DFT results

We ran PBEsol on rutile TiO2 with 4 Sc_Ti and 2 V_O per 8-f.u. cell (minimum-energy configuration among those tried, relaxed to σ = 0, SG P1, ideal rutile axes a ≤ b, one domain, 0 K, constant strain) (remark: the same calculation in r2SCAN+rVV10 missed its lab check; the rutile cell is probably only metastable; undoped rutile TiO2 comes out much too soft) and found that its lowest principal static permittivity is 21.4, its middle principal static permittivity is 24.4 and its highest principal static permittivity is 27.3. When BI3 adsorbed on Mo(110) precovered with 23.2 B per nm² (1.12 nm² cell) is calculated with r2SCAN+rVV10//rev-vdW-DF2 (remark: the same calculation in rev-vdW-DF2 missed its lab check on clean surfaces; an adsorbed state may be short-lived), the adsorption energy (negative if bound) is -1.72 eV. When adsorbed SiH on the Co/Si-terminated (100) surface of CoSi (lateral cell area: 1.17 nm²) is calculated with rev-vdW-DF2 (remark: the surface itself rearranges), the work function (13.7 per nm²) is 4.58 eV, the mean Bader charge per adsorbate (13.7 per nm²) is 0.12 e, the work function (14.5 per nm²) is 4.55 eV and the mean Bader charge per adsorbate (14.5 per nm²) is 0.10 e. When the aqueous-phase equilibrium with reactants [Cu(H2O)4]⁺ + C2H7NO and products [Cu(C2H7NO)(H2O)2]⁺ + 2 H2O (ligand, in any protonation state: ethanolamine) is calculated with DLPNO-CCSD(T)/CBS//B3LYP-D4 plus ωB97M-V/SMD solvation with no outer waters (remark: the same calculation in ωB97M-V/SMD missed its lab check; the method's mean absolute error on like measurements is 9.5 log units), the log10 of the binding constant at 25 °C is 9.3. When the reaction AlH2(N(CH3)2)* → AlH2* + N(CH3)2* on Al/Ir-terminated IrAl(110) is calculated with harmonic transition-state theory on optB88-vdW//rev-vdW-DF2 (remark: the same calculation in rev-vdW-DF2 missed its lab check on barriers), the log10 of the reaction probability per collision from the gas (300 °C) is 0.0. We ran r2SCAN + one-dimensional multiphonon theory with HSE06 coupling on an Ag substitutional on Si in 4H-silicon carbide (Si_h site, net magnetic moment 2 μB when the charge is +1 and 3 μB when it is 0) (remark: such values missed their lab check badly, and real capture can be far faster) and found that its direct multiphonon capture cross-section at 300 K (hole capture at charge 0) is 6e-15 cm². When the gas-phase dissociative ionization e⁻ + EtPO3H2 → CH3CH2PO2OH⁺ (rearranged) + H + 2 e⁻ (parent molecule: ethylphosphonic acid) is calculated with r2SCAN-D4//ωB97X-D3(BJ) (remark: not checked against measurements), the thermochemical threshold energy at 0 K is 12.10 eV. When P on Al's site in α-Al2O3 (space group R-3c) (charge -2, P relaxed off the site) is calculated with PBEsol, the distance from P to O (the 3 nearest O among the neighbors of P and of its starting site) is 1.93 Å, the stretching force constant between P and O (the 3 nearest O among the neighbors of P and of its starting site) is 2.9 eV/Å², the distance from P to O (the 4th to 6th nearest O among the neighbors of P and of its starting site) is 2.79 Å and the stretching force constant between P and O (the 4th to 6th nearest O among the neighbors of P and of its starting site) is 1.2 eV/Å².